When BaCaZn2Sn2 (P-3m1) is calculated with DFT-PBEsol (remark: without LO-TO splitting), the ω_max(Γ) is 194 cm-1.